- trigonal MgCd3Zn2S6 (space group P31m, no. 157): vdW-DF-cx hole mass (harmonic mean over directions) 0.461 m_e
- Ba2PbNb2O8 (space group R-3m): PBEsol hole mass (harmonic mean over directions) 0.955 m_e